[HISS] Sr₂Ni₃, film, in (100) orientation,, with a thickness of about 8 Å (remark: doubtful: the cells may be in different spin or electronic states, so their differences needn't come from the stated change): density of states within about 0.2 eV of the Fermi level = 0.616 states/eV per atom
[DFT (PBEsol)] Zn₂Cd₂S₃Se [Pmm2, orthorhombic]: shear modulus (Hill average) = 23.14 GPa, Young's modulus (Hill average) = 62.21 GPa, Poisson's ratio (Hill average) = 0.344, longitudinal speed of sound in a polycrystal = 4.473 km/s, transverse speed of sound in a polycrystal = 2.182 km/s, elastic Debye temperature = 257.9 K
[DFT (PBEsol)] Zn₃GeTe₂F₆ [C2, monoclinic], point defect Bi_Te, with 25% bismuth: calculated widest gap near the Fermi level = 1.028 eV, calculated gap between filled and empty levels = 0.000 eV
[optB88-vdW] Ga2AlBN4 [P-42m], In substituting for B, 1 in 4 (remark: doubtful: it includes the strain energy of another functional's geometry): substitution energy = 1.46 eV
[r2SCAN meta-GGA] MgZrAl, (10-10) film, about 14 Å thick (on the ordered crystal's own axes), with Ga for the outermost Al (remark: doubtful: the average over energy may be far from the value at the Fermi level itself, and can even change the other way): density of states within about 0.2 eV of the Fermi level = 0.747 states/eV per atom
[TM] YSc₃In₂N₆ [C2, monoclinic], point defect Hg_In (site 1 of 2), with 25% mercury: net spin moment of the cell = 0.996 μB, largest spin moment on one atom = 0.133 μB
[r2SCAN meta-GGA] CmAs [Fm-3m], (001) surface, 8.7 Å film: density of states within about 0.2 eV of the Fermi level = 0.090 states/eV per atom, spin polarisation near the Fermi level = 92.86 %, largest spin moment on one atom = 6.593 μB
[PBEsol+DMFT] Fe₃Al₂B₂ [Cmmm, orthorhombic]: largest lasting moment of a d shell in the paramagnet = 0.623 μB, largest instantaneous moment of a d shell = 1.775 μB, mass enhancement of the quasiparticles = 1.836